Computed values

La6BiAs5 (space group C2/m) by r2SCAN+rVV10 -> N_5d(EF) of La in states/(eV·La atom) 0.029, N_4f(EF) of La in states/(eV·La atom) 0.009, N_6s(EF) of Bi in states/(eV·Bi atom) 0.00, N_6p(EF) of Bi in states/(eV·Bi atom) 0.062, N_4s(EF) of As in states/(eV·As atom) 0.00, N_4p(EF) of As in states/(eV·As atom) 0.030
La3AuSn3 (space group C2/m) by DFT-r2SCAN -> N_5d(EF) of La in states/(eV·La atom) 0.70, N_4f(EF) of La in states/(eV·La atom) 0.061, N_5d(EF) of Au in states/(eV·Au atom) 0.057, N_5s(EF) of Sn in states/(eV·Sn atom) 0.015, N_5p(EF) of Sn in states/(eV·Sn atom) 0.22
Y3In4 (space group Immm) by DFT-r2SCAN -> N_4d(EF) of Y in states/(eV·Y atom) 0.78, N_5s(EF) of In in states/(eV·In atom) 0.020, N_5p(EF) of In in states/(eV·In atom) 0.23
HfZr2CoCu2Al3 (space group Amm2) by DFT-r2SCAN -> N_5d(EF) of Hf in states/(eV·Hf atom) 1.09, N_4d(EF) of Zr in states/(eV·Zr atom) 1.02, N_3d(EF) of Co in states/(eV·Co atom) 0.96, N_3d(EF) of Cu in states/(eV·Cu atom) 0.19, N_3p(EF) of Al in states/(eV·Al atom) 0.38
Ni3AlSi (space group C2/m) by DFT-r2SCAN -> N_3d(EF) of Ni in states/(eV·Ni atom) 0.47, N_3p(EF) of Al in states/(eV·Al atom) 0.25, N_3p(EF) of Si in states/(eV·Si atom) 0.24
SrReO2N (space group Pmma) by DFT-r2SCAN -> N_4d(EF) of Sr in states/(eV·Sr atom) 0.036, N_5d(EF) of Re in states/(eV·Re atom) 0.78, N_2p(EF) of O in states/(eV·O atom) 0.14, N_2p(EF) of N in states/(eV·N atom) 0.080
AcFeCoB2 (space group I-4m2) by DFT-r2SCAN -> N_6d(EF) of Ac in states/(eV·Ac atom) 0.38, N_5f(EF) of Ac in states/(eV·Ac atom) 0.053, N_3d(EF) of Fe in states/(eV·Fe atom) 0.75, N_3d(EF) of Co in states/(eV·Co atom) 0.46, N_2p(EF) of B in states/(eV·B atom) 0.11
ZrTaB3 (space group Cmcm) by DFT-r2SCAN -> N_4d(EF) of Zr in states/(eV·Zr atom) 0.21, N_5d(EF) of Ta in states/(eV·Ta atom) 0.34, N_2p(EF) of B in states/(eV·B atom) 0.047
CaLaMg10 (space group Pmmm) by DFT-r2SCAN -> N_3d(EF) of Ca in states/(eV·Ca atom) 0.66, N_5d(EF) of La in states/(eV·La atom) 1.63, N_4f(EF) of La in states/(eV·La atom) 0.090
SmZnTl (space group P63/mmc) by DFT-r2SCAN -> N_5d(EF) of Sm in states/(eV·Sm atom) 0.93, N_3d(EF) of Zn in states/(eV·Zn atom) 0.011, N_6s(EF) of Tl in states/(eV·Tl atom) 0.006, N_6p(EF) of Tl in states/(eV·Tl atom) 0.22
Zr2V12P7 (space group P-6) by DFT-r2SCAN -> N_4d(EF) of Zr in states/(eV·Zr atom) 0.47, N_3d(EF) of V in states/(eV·V atom) 0.72, N_3p(EF) of P in states/(eV·P atom) 0.076
ZrNi2ZnAl4 (space group I4/mmm) by DFT-r2SCAN -> N_4d(EF) of Zr in states/(eV·Zr atom) 1.03, N_3d(EF) of Ni in states/(eV·Ni atom) 0.50, N_3d(EF) of Zn in states/(eV·Zn atom) 0.018, N_3p(EF) of Al in states/(eV·Al atom) 0.20